DFT results

We ran r²SCAN+rVV10 on an 8-layer stack of MoS2 in AbA BcB CaC AbA BcB CaC AbA BcB stacking (sites lettered from the bottom, anions in capitals) (remark: not checked against measurements) and found that its Ev(Γ) vs. top-surface vacuum level is -5.601 eV, its fraction of the VBM state localized on layer 1 from the bottom is 0.00 %, its fraction of the VBM state localized on layer 2 from the bottom is 0.00 %, its fraction of the VBM state localized on layer 3 from the bottom is 0.00 %, its fraction of the VBM state localized on layer 4 from the bottom is 2 % and its fraction of the VBM state localized on layer 5 from the bottom is 10 %.